DFT results

TaNbCo6 (space group P4/mmm), Cu substituting for Co (next to 8 Co and 4 Ta), 8.33% Cu by PBE (remark: doubtful: the average over energy may be far from the value at the Fermi level itself, and can even change the other way) -> N(E) within ~0.4 eV of E_F 0.973 states/eV per atom
Ni2AsBi (space group P-6m2) by PBEsol -> cell length a 3.806 angstrom, length of lattice vector c 5.230 angstrom, ρ 10.15 g/cm³, avg. NN distance r_NN 2.464 angstrom, closest atom–atom distance 2.369 angstrom